First-principles data

* Pt adatom on Mo(100): transition-state theory on r2SCAN+rVV10 with PBEsol's prefactor (remark: this method missed its lab check on barriers; the slab's magnetism may be an artefact) adatom hop rate per path along the second-easiest diffusion direction at 25 °C 4.7e-07 s⁻¹, adatom hop rate per path along the second-easiest diffusion direction at 100 °C 0.0026 s⁻¹, adatom hop rate per path along the second-easiest diffusion direction at 250 °C 50 s⁻¹, adatom hop rate per path along the second-easiest diffusion direction at 400 °C 12000 s⁻¹
* single Ti atom adsorbed on Cu(110) at a biaxial strain of −3%: transition-state theory on r2SCAN+rVV10 (remark: not checked against measurements; the adatom is metastable, as it's lower once it enters or rearranges the surface) adatom hop rate per path along the second-easiest diffusion direction at 25 °C 5.1e-12 s⁻¹, adatom hop rate per path along the second-easiest diffusion direction at 100 °C 3.5e-07 s⁻¹, adatom hop rate per path along the second-easiest diffusion direction at 250 °C 0.11 s⁻¹, adatom hop rate per path along the second-easiest diffusion direction at 400 °C 130 s⁻¹
* a single Zn adatom on bare monoclinic HfO2(-111): transition-state theory on HSE06//r2SCAN+rVV10 with r2SCAN+rVV10's prefactor (remark: the same calculation in r2SCAN+rVV10 missed its lab check on barriers; only a scale, as the barrier is under 3 kT) adatom hop rate per path along the second-easiest diffusion direction at 250 °C 2.3e+12 s⁻¹, adatom hop rate per path along the second-easiest diffusion direction at 400 °C 3.9e+12 s⁻¹